ScZrBi in P4/nmm, no. 129
functional: HSEsol
lowest optical phonon frequency at Γ (imaginary shown as negative): 68.28 cm-1

Ca4SOF4 in C2/m, no. 12
functional: HSE06 hybrid DFT
calculated bandgap energy: 5.48 eV

ordered In0.5Ga0.25Al0.25P in Pm, no. 6, -3% uniaxial strain along [010], other dimensions held
functional: GFN1-xTB (tight binding)
strain energy Es: 8.114 meV per atom
σ (uniaxial, tension positive): -3.725 GPa

Y2CoRh2Ge in C2/m, no. 12
functional: BEEF-vdW
formation energy per atom: -0.70 eV/atom